Computed values

Calculations on MgSnAs2 (R3m) with DFT (PBEsol) yield a cell parameter a of 4.286 Å, a unit-cell edge length c of 20.76 Å, a ρ of 4.417 g/cm³, a mean nearest-neighbour distance of 2.580 Å, a shortest bond length from Sn to its first coordination sphere of 2.539 Å and a distance from Sn to its farthest first-shell neighbor of 2.718 Å.

With DFT (PBE), we obtain for CoNi3Si4 (#26) (under biaxial strain of +0.8% in the (001) plane) a cell parameter a of 3.263 Å, a cell parameter along the b axis of 11.55 Å, a unit-cell edge length c of 5.178 Å, a ρ of 5.912 g/cm³, a mean nearest-neighbour distance of 2.285 Å and a shortest bond length from Si to its first coordination sphere of 2.262 Å.

Calculations on MgEu4Pt (#216) with PBE+U yield a cell parameter a of 14.93 Å.

With DFT (PBEsol), we obtain for WSiC2 (#156) a cell parameter a of 3.094 Å, a unit-cell edge length c of 11.08 Å, a ρ of 8.536 g/cm³, a mean nearest-neighbour distance of 1.934 Å, a shortest bond length from Si to its first coordination sphere of 1.885 Å and a distance from Si to its farthest first-shell neighbor of 1.927 Å.